Calculated properties

At the PBEsol level, Ru_V in Ni3V2O8 in Cmce (1 in every 4 substituted) (remark: doubtful) shows a net spin magnetization integrated over the cell of 9.017 Bohr magnetons and a highest spin moment of any atom of 1.425 Bohr magnetons. At the OFR2 level, Br_O (3-fold site) in M-YTaO4 in C2/c (1 in every 16 substituted) shows a net spin magnetization integrated over the cell of 1 Bohr magnetons. According to r2SCAN+rVV10, Ru_Co in CoPd2Al3 in P4/mmm (1 in every 4 substituted) (remark: doubtful) has a net spin magnetization integrated over the cell of 1.175 Bohr magnetons. According to PBEsol, Zn_Mn (site 2 of 2) in Rb2Mn3O4 in P-1 (1 in every 12 substituted) (remark: not the ground state; doubtful: the moment doesn't fit the electron count, so bands are partly filled on this k-mesh) has a net spin magnetization integrated over the cell of 54.89 Bohr magnetons and a highest spin moment of any atom of 4.014 Bohr magnetons. According to PBEsol, V_In^{0} (site 1 of 2) in In2Al4N5As in P3m1 (supercell of 48 atoms) (remark: doubtful: the moment doesn't fit the electron count, so bands are partly filled on this k-mesh) has a net spin magnetization integrated over the cell of 0.817 Bohr magnetons and a highest spin moment of any atom of 0.285 Bohr magnetons. At the r2SCAN level, Cl_Se in BeAg2GeSe4 in I-4 (1 in every 16 substituted) shows a net spin magnetization integrated over the cell of 1 Bohr magnetons and a highest spin moment of any atom of 0.221 Bohr magnetons. According to vdW-DF-cx+U, Ni substituting for Sc (site 1 of 2) in Y3ScO6 in R-3 (1 in 4) has a net spin magnetization integrated over the cell of 3.001 Bohr magnetons and a highest spin moment of any atom of 2.099 Bohr magnetons. According to EV93, In_Pt (next to 6 Se) in a sheet of Pt2SSe3 (1 in every 12 substituted) (remark: doubtful: the moment doesn't fit the electron count, so bands are partly filled on this k-mesh) has a net spin magnetization integrated over the cell of 0.792 Bohr magnetons and a highest spin moment of any atom of 0.087 Bohr magnetons. At the r2SCAN level, V_Ge^{0} (site 1 of 2) in Mn2FeGe3 in Cmmm (supercell of 36 atoms) (remark: doubtful) shows a net spin magnetization integrated over the cell of 39.63 Bohr magnetons. According to vdW-DF, N_O (site 3 of 3) in KLaTi2O6 in P4/mmm (1 in every 24 substituted) has a net spin magnetization integrated over the cell of 1 Bohr magnetons and a highest spin moment of any atom of 0.673 Bohr magnetons. According to MVS, Sn_Cu in CuSiO3 in P21/m (1 in every 6 substituted) (remark: not the ground state) has a net spin magnetization integrated over the cell of 2.999 Bohr magnetons and a highest spin moment of any atom of 0.502 Bohr magnetons. At the LAK level, Ru_Ir in NaBaIrH6 in F-43m (1 in every 4 substituted) shows a net spin magnetization integrated over the cell of 1 Bohr magnetons and a highest spin moment of any atom of 1.005 Bohr magnetons. At the LDA level, Br_S in CuBS2 in I-42d (1 in every 16 substituted) (remark: doubtful) shows a net spin magnetization integrated over the cell of 0.000 Bohr magnetons and a highest spin moment of any atom of 0.000 Bohr magnetons. According to r2SCAN, V_N^{0} (next to 3 Ca and 3 Sn) in Ca4Sn3GeN8 in R-3m (supercell of 32 atoms) (remark: doubtful) has a net spin magnetization integrated over the cell of 0.156 Bohr magnetons and a highest spin moment of any atom of 0.010 Bohr magnetons. At the PBEsol level, Ta substituting for Hf in HfFeZn4 in F-43m (1 in 4) (remark: doubtful) shows a net spin magnetization integrated over the cell of 0.248 Bohr magnetons and a highest spin moment of any atom of 0.081 Bohr magnetons. According to r2SCAN, Re_Mg in orthorhombic MgSiN2 in Pna21 (doped with 12.5% rhenium) has a net spin magnetization integrated over the cell of 1 Bohr magnetons. At the r2SCAN level, a neutral Cd vacancy in CdHgZn2S4 in P-42m (32-atom cell) (remark: doubtful: the moment doesn't fit the electron count, so bands are partly filled on this k-mesh) shows a net spin magnetization integrated over the cell of 1.195 Bohr magnetons and a highest spin moment of any atom of 0.140 Bohr magnetons. According to r2SCAN, a neutral Mg vacancy in Mg2ZrO4 in Fd-3m (28-atom cell) has a net spin magnetization integrated over the cell of 2 Bohr magnetons and a highest spin moment of any atom of 0.405 Bohr magnetons. According to LDA, Br substituting for O in akimotoite (MgSiO3) in R-3 (16.7% Br) has a net spin magnetization integrated over the cell of 0.980 Bohr magnetons and a highest spin moment of any atom of 0.080 Bohr magnetons. According to r2SCAN+rVV10, Co_Al (4-fold site) in brownmillerite Ca2Al2O5 (1 in every 8 substituted) has a net spin magnetization integrated over the cell of 4 Bohr magnetons and a highest spin moment of any atom of 2.804 Bohr magnetons. According to AM05, Mo_Ga in chalcopyrite CuGaSe2 in I-42d (doped with 25% molybdenum) has a net spin magnetization integrated over the cell of 0.928 Bohr magnetons and a highest spin moment of any atom of 0.732 Bohr magnetons. According to PBEsol, V substituting for Ti in Mg2ZrTiO6 in P4mm (1 in 4) has a net spin magnetization integrated over the cell of 1 Bohr magnetons and a highest spin moment of any atom of 0.691 Bohr magnetons. At the BEEF-vdW level, Zr_Nb in pyrochlore KNbO3 (1 in every 8 substituted) shows a net spin magnetization integrated over the cell of 0.998 Bohr magnetons and a highest spin moment of any atom of 0.052 Bohr magnetons. At the HSE06 level, a neutral F vacancy in CeSF in P4/nmm (24-atom cell) shows a net spin magnetization integrated over the cell of 8.832 Bohr magnetons. According to N12, Ti_Cr in Ca2CrTaO6 in C2/m (1 in every 4 substituted) (remark: not the ground state; doubtful: the run may have ended in a false, metastable or unconverged electronic or spin state) has a net spin magnetization integrated over the cell of 7.998 Bohr magnetons. At the r2SCAN level, N substituting for O (site 2 of 2) in GeO2 in I-4 (1 in 24) shows a net spin magnetization integrated over the cell of 1 Bohr magnetons and a highest spin moment of any atom of 0.697 Bohr magnetons. At the r2SCAN level, Fe_Al (site 2 of 2) in CaAl4O7 in C2/c (1 in every 16 substituted) (remark: doubtful: the cell isn't fully relaxed) shows a net spin magnetization integrated over the cell of 5 Bohr magnetons and a highest spin moment of any atom of 3.832 Bohr magnetons. At the mBEEF level, Ge_O (site 4 of 5) in InVO4-I (1 in every 16 substituted) shows a net spin magnetization integrated over the cell of 2 Bohr magnetons. At the OFR2 level, Ag_Cd (next to 1 S and 3 Te) in Cd3STe2 in P3m1 (doped with 8.33% silver) (remark: doubtful: the moment doesn't fit the electron count, so bands are partly filled on this k-mesh) shows a net spin magnetization integrated over the cell of 0.555 Bohr magnetons and a highest spin moment of any atom of 0.069 Bohr magnetons. At the r2SCAN level, Cl_O (site 3 of 3) in Sr2YSbO6 in P21/c (1 in every 24 substituted) shows a net spin magnetization integrated over the cell of 1 Bohr magnetons and a highest spin moment of any atom of 0.168 Bohr magnetons. At the r2SCAN level, V_O^{0} (4-fold site) in BaNiSe2O8 in R-3 (supercell of 36 atoms) shows a net spin magnetization integrated over the cell of 6 Bohr magnetons and a highest spin moment of any atom of 1.712 Bohr magnetons. According to optB88-vdW, Hf_In in InGaS3 in P61 (1 in every 6 substituted) (remark: doubtful: the moment doesn't fit the electron count, so bands are partly filled on this k-mesh) has a net spin magnetization integrated over the cell of 0.875 Bohr magnetons and a highest spin moment of any atom of 0.303 Bohr magnetons.